Computed values

We ran optB88-vdW//rev-vdW-DF2 on the decomposition of surface-bound CH3NHCH2 to surface-bound CH3NHCH and hydrogen adatom on Ir(111) (remark: the same calculation in rev-vdW-DF2 missed its lab check) and found that its ETS − EIS, with the adsorbed reactant as initial state is 0.58 eV.
When the reaction CHF2* → CF2* + H* on Rh(111) is calculated with r2SCAN+rVV10//rev-vdW-DF2 (remark: the same calculation in rev-vdW-DF2 missed its lab check; the slab's lower magnetic state isn't used), the ETS − EIS, with the adsorbed reactant as initial state is 0.29 eV.
When the reaction Ru(CH3C(CH)CHC(CH2)CH3)(dmpd)* → Ru(dmpd)* + CH3C(CH)CHC(CH2)CH3* on Ru(10-15) (dmpd: 2,4-dimethylpentadienyl) is calculated with RPBE//rev-vdW-DF2 (remark: the barrier may be far too high, as the path may not begin at the reactant's lowest pose), the ETS − EIS, with the adsorbed reactant as initial state is 0.80 eV.
When the reaction BHF2* → BHF* + F* on Mo(110) is calculated with rev-vdW-DF2 (remark: this method missed its lab check), the ETS − EIS, with the adsorbed reactant as initial state is 0.31 eV and the apparent activation energy relative to the gas-phase reactant is -0.86 eV.